formula  system  functional  remark  gallium-71 quadrupolar coupling C_Q [MHz]
low-density amorphous InGaZnO4 (5.24 g/cm³)  Ga atom (bonded to 4 O; 3.71 Å from the defect) at interstitial H (charge -1; as H on metal; nearest metals In at 1.7 Å, Ga at 3.1 Å, Ga at 3.5 Å, Zn at 3.7 Å and Ga at 3.7 Å)  LAK on r²SCAN geometries  such values missed their lab check; a learned potential made the glass; usually not the lowest form at this charge; the sign means little, as η is near 1  28.9